DFT results

Q: What does rev-vdW-DF2 give for P substituting for Se (site 3 of 5) in Hf4Se5Te3 (space group P3m1) (1 in 15) (remark: doubtful: the average over energy may be far from the value at the Fermi level itself, and can even change the other way)?
A: The density of states within about 0.4 eV of the Fermi level is 0.218 states/eV per atom.

Task: estimate the vdW-DF2 result for AlBNb₄ (space group P4/mcc).
Answer: density of states within about 0.4 eV of the Fermi level 0.591 states/eV per atom

Task: estimate the r²SCAN result for the neutral Al vacancy (12-fold site) in Al₆CoSi₂ (space group P31m) (supercell of 27 atoms).
Answer: density of states within about 0.4 eV of the Fermi level 0.311 states/eV per atom

Task: estimate the r²SCAN result for a neutral Ru vacancy in Ru2PtAl3 (space group Cmmm) (24-atom cell).
Answer: density of states within about 0.4 eV of the Fermi level 0.284 states/eV per atom

Q: What does r2SCAN+rVV10 give for a Sb dopant on an Al site in AlPt₃ (space group I4/mcm) (substitution level 1/8)?
A: The density of states within about 0.4 eV of the Fermi level is 0.461 states/eV per atom.

Task: estimate the PBEsol result for a Bi dopant on a Sb site in anti-Th3P4-type Sb₃Y₄ (substitution level 1/12).
Answer: density of states within about 0.4 eV of the Fermi level 0.872 states/eV per atom

Task: estimate the SG4 result for an Al dopant on a Sn site (next to 3 Ge and 1 Sn) in Ge₃Si₂Sn₃ (space group Pm) (substitution level 1/12).
Answer: density of states within about 0.4 eV of the Fermi level 0.145 states/eV per atom

Task: estimate the PBEsol result for the neutral Ga vacancy (site 4 of 6) in AsGa₆N₃P₂ (space group Pm) (supercell of 24 atoms).
Answer: density of states within about 0.4 eV of the Fermi level 0.173 states/eV per atom

Q: What does PBEsol give for Cu substituting for Pd in PdFeTe2 (space group P-3m1) (1 in 9) (remark: doubtful)?
A: The density of states within about 0.4 eV of the Fermi level is 0.916 states/eV per atom, the spin polarisation near the Fermi level is -7.37 %, the net spin moment of the cell is 1.257 μB and the largest spin moment on one atom is 1.200 μB.

Q: What does r2SCAN+rVV10+SOC give for the neutral Sn vacancy in CoSn₂Y₆ (space group P31m) (supercell of 27 atoms)?
A: The density of states within about 0.4 eV of the Fermi level is 1.140 states/eV per atom.

Task: estimate the r²SCAN result for Hf₆NO (space group R-3).
Answer: density of states within about 0.4 eV of the Fermi level 0.478 states/eV per atom

Task: estimate the PBEsol result for a W dopant on a Ta site (site 1 of 2) in IrTa (space group Pmma) (substitution level 1/12).
Answer: density of states within about 0.4 eV of the Fermi level 0.727 states/eV per atom

Q: What does BLYP give for ScYZn₆ (space group P4/mmm)?
A: The density of states within about 0.4 eV of the Fermi level is 0.310 states/eV per atom.

Task: estimate the rVV10 result for TiPtS3Se (space group P3m1).
Answer: density of states within about 0.4 eV of the Fermi level 0.361 states/eV per atom

Task: estimate the r2SCAN+SOC result for Cd substituting for Zn in Y3Zn (space group P4/mmm) (1 in 8).
Answer: density of states within about 0.4 eV of the Fermi level 1.222 states/eV per atom

Task: estimate the optB86b-vdW result for the neutral Pt vacancy in Cu₄LaPt (space group F-43m) (supercell of 24 atoms).
Answer: density of states within about 0.4 eV of the Fermi level 0.485 states/eV per atom

Q: What does r²SCAN give for Mg substituting for Zn in LaZnNiGe2 (space group I-4m2) (1 in 5)?
A: The density of states within about 0.4 eV of the Fermi level is 0.317 states/eV per atom.

Task: estimate the LDA result for a neutral Te interstitial in Sc5Te2 (space group Cmcm) (28-atom cell).
Answer: density of states within about 0.4 eV of the Fermi level 0.976 states/eV per atom

Q: What does PBEsol give for Hf₂Ni₂Si₃Zr (space group C2/m)?
A: The density of states within about 0.4 eV of the Fermi level is 0.533 states/eV per atom, the shear modulus (Hill average) is 98.98 GPa, the Young's modulus (Hill average) is 250.4 GPa and the Poisson's ratio (Hill average) is 0.265.

Task: estimate the vdW-DF result for N₃NbTa₂ (space group Amm2).
Answer: density of states within about 0.4 eV of the Fermi level 0.103 states/eV per atom

Q: What does r²SCAN give for the neutral B vacancy in BNbPt (space group Cmcm) (supercell of 30 atoms)?
A: The density of states within about 0.4 eV of the Fermi level is 0.429 states/eV per atom.

Q: What does r²SCAN give for CoNb₃Sb (space group P2₁/m)?
A: The density of states within about 0.4 eV of the Fermi level is 0.726 states/eV per atom, the shear modulus (Hill average) is 65.33 GPa, the Young's modulus (Hill average) is 172.0 GPa, the Poisson's ratio (Hill average) is 0.316, the longitudinal speed of sound in a polycrystal is 5.329 km/s and the transverse speed of sound in a polycrystal is 2.762 km/s.

Q: What does LDA give for Al₈TaTi₃ (space group Amm2)?
A: The density of states within about 0.4 eV of the Fermi level is 0.453 states/eV per atom.

Task: estimate the MS-PBEl result for an In dopant on a Ta site in Re₃S₄TaTe₄ (space group R3m) (substitution level 1/4).
Answer: density of states within about 0.4 eV of the Fermi level 0.379 states/eV per atom

Q: What does rVV10 give for a Zr dopant on a Ta site in PdS₆Ta₂ (space group C2/m) (substitution level 1/6)?
A: The density of states within about 0.4 eV of the Fermi level is 0.256 states/eV per atom.

Q: What does r2SCAN+D3(BJ)-ATM give for a neutral native W interstitial in MoS₈V₂W (space group P-6m2) (supercell of 36 atoms)?
A: The density of states within about 0.4 eV of the Fermi level is 0.257 states/eV per atom, the spin polarisation near the Fermi level is -21.27 %, the net spin moment of the cell is 2.81 μB and the largest spin moment on one atom is 0.908 μB.

Q: What does r2SCAN+SOC give for a Ti dopant on a Sc site in Ge₆Ir₇Sc₄ (space group Im-3m) (substitution level 1/8)?
A: The density of states within about 0.4 eV of the Fermi level is 0.413 states/eV per atom.

Task: estimate the r2SCAN+SOC result for HfMoN₂ (space group Pnma).
Answer: density of states within about 0.4 eV of the Fermi level 0.253 states/eV per atom

Task: estimate the TASK result for neutral Ne at an interstitial site in C₄Hf₄Nb (space group I4/m) (supercell of 36 atoms).
Answer: density of states within about 0.4 eV of the Fermi level 0.285 states/eV per atom

Task: estimate the r²SCAN result for the neutral Sn vacancy in Au₂Ca₅Sn (space group Fmmm) (supercell of 32 atoms).
Answer: density of states within about 0.4 eV of the Fermi level 0.628 states/eV per atom

Q: What does PBEsol give for neutral O at an interstitial site in PtTi (space group P4/mmm) (supercell of 32 atoms)?
A: The density of states within about 0.4 eV of the Fermi level is 0.917 states/eV per atom.

Q: What does PBEsol give for a neutral Al-on-Ti antisite (next to 6 Al, 1 Pt and 7 Ru) in Ti2Ru4PtAl3 (space group R3m) (30-atom cell)?
A: The density of states within about 0.4 eV of the Fermi level is 0.375 states/eV per atom.